## an antiparallel bilayer of PtSe2 on HfSe2 sliding from AbC AcB to AbC BaC stacking, sites lettered from the bottom, anions in capitals, strained to a common lattice
DFT (LDA) results
remark: not checked against measurements; the LDA lacks long-range dispersion
interlayer binding energy (in AbC AcB stacking): 13.75 meV/Å²

## OH-terminated amorphous SiO2 (4.1 OH nm⁻²), reaction O-H* + HfCp2Cl2 → O-Hf(C5H5)2Cl* + HCl (HfCp2Cl2 = dichlorobis(cyclopentadienyl)hafnium), A = 1.45 nm² per cell
rev-vdW-DF2//r2SCAN+rVV10 results
remark: not checked against measurements; one patch of a glass that a learned potential made; the slab has a lower form
energy change of reaction from isolated reactants to adsorbed products: -0.41 eV
reaction energy from the separated reactants to the separated products: -0.16 eV
by-product desorption energy: 0.26 eV

## low-density a-InGaZnO4 model with ρ = 5.53 g·cm⁻³, O atom (bonded to 1 Ga and 2 Zn; to 1 In, 1 Ga and 2 Zn without the defect; 2.67 Å from the defect) at an O vacancy (charge +2; the missing O was bonded to 1 Ga and 2 Zn; nearest metals Zn at 2.3 Å, Ga at 2.3 Å, Ga at 3.0 Å, Zn at 3.2 Å and Ga at 3.8 Å)
HSE06 on r2SCAN geometries results
remark: such values missed their lab check; a learned potential made the glass; includes a lasting rearrangement of the glass
¹⁷O NMR quadrupolar coupling parameter C_Q: 5.18 MHz

## Ru(0001), with a quarter layer of O in hcp hollows (2×2), after adsorbing 15.9 Cl per nm², 1.01 nm² cell
r2SCAN+rVV10 results
remark: a rebuilt layer, which a real surface needn't reach; from a provisional projection
⟨ICOHP⟩ before modification (intact back bonds to O and Ru, surface Ru receiving 1 added Cl): -1.69 eV
bond-averaged ICOHP after surface treatment for the surviving backbonds to O and Ru of a surface Ru atom with 1 newly attached Cl: -1.75 eV

## missing oxygen atom in amorphous In-Zn oxide with an In-to-Zn atomic ratio of 1:3, model 4 (153 atoms/cell)
r2SCAN + transition-state theory results
remark: a learned potential made the glass; not checked against measurements
activation energy for defect diffusion (charge +2, 100–400 °C): 1.16 eV
lg(D0 / cm² s⁻¹), charge state +2, Arrhenius fit over 100–400 °C: -3.2

## gas-phase dissociative ionization e⁻ + Ru(acac)(cod) → Ru(acac)⁺ + cod + 2 e⁻, acac: acetylacetonato, cod: 1,5-cyclooctadiene
B2GP-PLYP-D3(BJ)//ωB97X-D3(BJ) results
remark: not checked against measurements
reaction threshold energy from thermochemistry at 0 K: 10.72 eV

## GaF3(01-12) at its fivefold site, reaction GaI2* + F* + HI(g) → GaI3* + HF(g) at a top Ga atom (originally bonded to 5 F), surface area of 2.01 nm² per cell
ωB97M-V//r2SCAN+rVV10 results
remark: not checked against measurements; a state may be metastable
ΔE of ligand uptake: 0.75 eV

## CHF3 on fluorinated alpha-Al2O3(0001) with 15.3 bridge-bonded F per nm², adsorbed as the whole molecule, 0.73 per square nanometre
RPBE-D3//r2SCAN+rVV10 results
remark: not checked against measurements
Ead (negative values indicate attraction to the surface): -0.16 eV

## gas-phase EI fragmentation Si(SiH3)Cl2 + e⁻ → [Si(SiH3)Cl]⁺ + Cl + 2e⁻
B2GP-PLYP-D3(BJ)//ωB97X-D3(BJ) results
remark: not checked against measurements
reaction threshold energy from thermochemistry at 0 K: 11.62 eV

## monoclinic hafnium oxide in P21/c, Rh in an interstitial position, N↑ − N↓ equivalent to 1 μB at q = +4 and 0 μB at q = +3
DFT-HSE06 results
remark: an unsure charge correction; the host also self-traps holes; such barriers missed their lab check, and real ones can be far lower
classical barrier to hole trapping by the defect in charge state +3, from configuration-coordinate curves: 0.11 eV
Marcus barrier for hole capture in charge state +3: 0.11 eV

## (001) surface of SnF4, reaction Sn* + 4 F* + 2 pyridine(g) → Sn vacancy + SnF4(py)2(g) (py = pyridine) at a top Sn atom (originally bonded to 6 F), surface area of 1.65 nm² per cell
RPBE//r2SCAN+rVV10 results
remark: not checked against measurements
overall reaction energy per removed atom: -0.12 eV

## amorphous Zn2SiO4, reaction Zn-O + H2O → Zn-OH + H-O of one molecule with one Zn-O bond, at one 1.93 Å bond picked for a low transition state, with the attacked Zn bonded to 4 O, and the leaving O to 1 Si and 2 Zn at angles of 107° and 117° to the bond
r2SCAN+rVV10 results
remark: this method missed its lab check on reaction energies; a learned potential made the glass; other bonds change too; the search is unsure in glasses with a metal; the attacked bond doesn't fully break
change in Gibbs free energy on reaction at 1 bar per gaseous species and 25 °C: -0.44 eV
change in Gibbs free energy on reaction at 1 bar per gaseous species and 400 °C: 0.19 eV
change in Gibbs free energy on reaction at 1 bar per gaseous species and 900 °C: 1.00 eV

## TiBr4 adsorbed on Si-terminated TiSi(210) (axes b < c < a)
detailed balance with unit sticking on RPBE//rev-vdW-DF2 results
remark: the same calculation in rev-vdW-DF2 missed its lab check on binding energies
log10 of the desorption rate constant in s⁻¹ at 200 °C: 11.1
log10 of the desorption rate constant in s⁻¹ at 300 °C: 12.1
log10 of the desorption rate constant in s⁻¹ at 400 °C: 12.8

## bare Mo(110), MoCl5 adsorbed on a full inhibitor layer of ethanethiol (bound by EtSH → C2H5S* + ½ H2; 5.9 per nm²), 1.54 nm² cell, gas at 10 Pa
transition-state theory on optB88-vdW//r2SCAN+rVV10 results
remark: not checked against measurements; each molecule is taken to wait as the bound ion; the adsorbed precursor is ionized, so this holds only at about one per cell; with estimated vibrations
log10(θ) at adsorption-desorption equilibrium for the intact molecule, 400 °C, reactions ignored: 0.0

## lithium–sodium neutral-atom pair in isolation, lowest-lying electronic state obtained
scalar-relativistic r2SCAN results
ε_HOMO(R = 0.25 Å): -4.01 eV
ε_HOMO(R = 0.3 Å): -3.99 eV
ε_HOMO(R = 0.35 Å): -3.98 eV
ε_HOMO(R = 0.4 Å): -3.84 eV
ε_HOMO(R = 0.45 Å): -3.82 eV
ε_HOMO(R = 0.5 Å): -3.89 eV

## amorphous In-Ga oxide (In:Ga = 1:2), O atom (neighbours Ga at 1.88 Å (which has 4 O), Ga at 1.89 Å (4 O), In at 2.27 Å (5 O); 2.92 Å from the defect) at an O vacancy holding one H (charge +1; as H on metal; the missing O was bonded to 2 In and 1 Ga; nearest metals Ga at 1.9 Å, In at 2.2 Å, In at 2.4 Å, Ga at 3.0 Å and Ga at 3.4 Å)
HSE06 on r2SCAN geometries results
remark: such values missed their lab check; a learned potential made the glass
¹⁷O NMR quadrupolar coupling parameter C_Q: 6.92 MHz
EFG asymmetry parameter η: 0.26

## dissociative electron attachment to gas-phase (LiI)2 yielding LiI⁻ and LiI
ωB97M-V//ωB97X-D3(BJ) results
remark: not checked against measurements
reaction threshold energy from thermochemistry at 0 K: 1.30 eV

## the gas-phase reaction YCl3(thf) → YCl3 + THF, thf: tetrahydrofuran
PBE0-D3(BJ) results
remark: not checked against measurements
reaction enthalpy for bond cleavage at 298 K: 146.4 kJ mol⁻¹
reaction entropy ΔSr (298 K, 1 bar): 145 J/(mol K)

## aluminum antimonide (AlSb), Zr on the Al site
r2SCAN+rVV10 with HSE06 band edges results
remark: this method missed its lab check on levels
zero-phonon transition energy for hole capture by the q = 0 defect: 0.94 eV
Franck-Condon shift dFC for capture of a hole by a center of charge 0: 0.08 eV
PL FWHM (300 K, hole capture, initial charge 0): 0.16 eV

## O at an interstitial site in amorphous In-Ga oxide (In:Ga = 1:1 at. ratio), at a site where it rests at charge 0 as a peroxide ion, with O bonded to In at 2.17 Å, In at 2.19 Å, and O bonded to Ga at 1.96 Å, Ga at 2.20 Å, In at 2.29 Å
HSE06 (relaxed in HSE06) results
remark: a learned potential made the glass; not checked against measurements, and a related check on crystals missed; one site in one model
(0/-) defect level below the bottom of the conduction band: 0.48 eV
(-/2-) defect level below the bottom of the conduction band: 1.54 eV
(0/2-) defect level above the top of the valence band: 1.89 eV
(0/-) defect level above the top of the valence band: 2.43 eV
(-/2-) defect level above the top of the valence band: 1.36 eV

## Ba3Ge2N2 in P21/m, r2SCAN-relaxed structure, b < a < c
PBEsol + Boltzmann transport with a constant relaxation time results
remark: the same calculation in r2SCAN missed its lab check on Hall coefficients for a constant mean free path; without dispersion, so weakly bound layers or chains may lie too far apart; a component's sign depends on the scattering that is assumed; so anisotropic that a polycrystal's value can lie far from the mean; numerically unsure, as it hardly conducts in one direction
ordinary Hall effect (OHE) coefficient averaged over orientations at 295 K (weak field, negative for electrons): -15.1 ×10⁻¹⁰ m³/C

## the gas-phase ion-pair formation e⁻ + Ru(EtCp)Et(CO) → Ru(EtCp)(CO)⁺ + C2H5⁻ + e⁻
B2GP-PLYP-D3(BJ)//ωB97X-D3(BJ) results
remark: not checked against measurements
reaction threshold energy from thermochemistry at 0 K: 9.67 eV

## SiMe4 adsorbed on bare C54-TiSi2(001), adsorbed as the whole molecule, 0.64 per square nanometre
r2SCAN+rVV10 results
remark: the thin slab distorts; the surface is metastable, as it has a lower form
shortest bond from adsorbate H to surface Ti: 2.40 angstrom
largest Si-C bond length change upon adsorption: 0.016 angstrom
largest C-H bond length change upon adsorption: 0.010 angstrom

## zinc-blende-type GaN alloyed with B at a cation fraction of 25%, zero external stress, random alloy modelled by one Ga36B12N48 SQS
DFT-r2SCAN results
remark: not checked against measurements
energy relative to the wurtzite phase: 14.2 meV per formula unit

## aluminum phosphide (AlP) in F-43m, C_Al at the (111) intrinsic stacking fault, net charge +1 e
PBEsol on rescaled r2SCAN geometries (VASP) results
remark: not checked against measurements; uncertain by about 0.005 eV from the potential step across the fault
dopant segregation energy at the site closest to the fault plane, taken from the side of the polar fault with the lower dopant energy, negative values meaning segregation is favored: 0.040 eV
dopant segregation energy at the most favorable site near the fault, taken from the side of the polar fault with the lower dopant energy, negative values meaning segregation is favored: -0.022 eV

## *Al(C2H5)3F → *Al(C2H5)3 + *F on Al3Ti(110) (Al-terminated)
harmonic transition-state theory on r2SCAN+rVV10//rev-vdW-DF2 results
remark: the same calculation in rev-vdW-DF2 missed its lab check on barriers; only an estimate, as no saddle converged; a reactant or product has no intact minimum
log10 k_fwd (s⁻¹) at 200 °C: 3.8
log10 k_fwd (s⁻¹) at 300 °C: 5.5
log10 k_fwd (s⁻¹) at 400 °C: 6.7

## amorphous InGaO_x (In/Ga = 3/1), O atom (bonded to 3 In and 1 Ga; 2.90 Å from the defect) at interstitial H (charge -1; as a hydroxyl; nearest metals Ga at 2.4 Å, Ga at 2.5 Å, In at 2.7 Å, Ga at 2.8 Å and In at 3.0 Å)
LAK on r2SCAN geometries results
remark: such values missed their lab check; a learned potential made the glass; it may ionize in a larger cell; metals trap two of the electrons, and in HSE06 such forms are almost never as stable as charge +1; includes a lasting rearrangement of the glass; the sign means little, as η is near 1
¹⁷O NMR quadrupolar coupling parameter C_Q: -2.06 MHz

## porous organosilicate glass (SiCOH) with two methyl groups to three Si (modelled as Si27C18O45H54), reaction Si-CH3 + HF → Si-F + CH4 of one molecule with one Si-CH3 bond, at one 1.84 Å bond picked for a low transition state, with the attacked Si bonded to O at 1.62, O at 1.62, O at 1.63 and C at 1.84 Å, and the leaving C to H at 1.09, H at 1.09, H at 1.10 and Si at 1.84 Å at angles of 110°, 111° and 111° to the bond
transition-state theory on r2SCAN+rVV10 results
remark: not checked against measurements; the glass is a bond-switching model; no tunnelling or back reaction
log10(A/s⁻¹) at 900 °C (ZPE term included in A): 12.4

## aqueous cleavage of the Sn-O bond of Sn(OH)3-OIn(OH)2(H2O) (a cluster model of an oxide of In, Ga, Zn or Sn, such as IGZO or ITO) by HF2⁻, 3 additional explicit water molecules, 1 M etchant, pathway in which the metal first binds the incoming group
PBE0-D3(BJ)/SMD//B3LYP-D4 results
remark: this method missed its lab check; includes the metal's uptake of water; the metal may hold too few waters; forms with a further bridge, which can be much lower, were left out
relative free energy of the product complex (PC) at 25 °C, with the sum of the isolated reactants set to zero: -91.5 kJ mol⁻¹

## a free-standing (001) film of 6 cation layers cut from polar orthorhombic (Pca21) ZrO2, polar axis c, 1×2 cell, with 2 × (OH⁻ added on the positive face and H⁺ added on the negative face), doped with 2 N for O and 1 O vacancy per 53 Å² cell, dopants in the middle layers
one-shot HSE06 on r2SCAN+rVV10 orbitals and geometries results
remark: not checked against measurements; the doped film is only metastable; sensitive to the arrangement of H; the k-mesh can miss a band edge
ionisation energy of the positively polarised face: 6.14 eV
ionization energy of the negative polar surface: 5.05 eV
electron affinity of the positive polar surface: 2.55 eV
EA (negative polar face): 1.46 eV
computed VBM–CBM gap (counting any surface states): 3.59 eV

## palladium silicide (Pd2Si) in P-62m, N in an interstitial position, lowest-energy site, N coordinated by 2 Si, relative to gas-phase N2
DFT-r2SCAN results
remark: not checked against measurements
energy of solution ΔE_sol (ZPE not included): 1.95 eV
solution energy E_sol including zero-point energy: 1.94 eV

## (B_Al, O_N) defect pair at the 180° domain wall parallel to (10-10) in hexagonal wurtzite AlN, IDB* inversion domain boundary, zigzag, net defect charge +1e, x, y, z = (0.333, 0.667, 0) and (0.333, 0.667, -0.5) in the nonpolar parent phase, one defect in every 93 Å² of boundary
r2SCAN+rVV10 results
shortest boron bond at the most stable domain-wall position: 1.53 angstrom
Bader charge of B at its most stable site at the domain wall: 2.26 e
shortest oxygen bond at the most stable domain-wall position: 1.84 angstrom
Bader charge of O at its most stable site at the domain wall: -1.75 e
minimum B bond length in the lower-energy domain: 1.53 angstrom
QTAIM (Bader) net charge of B in its favored domain: 2.26 e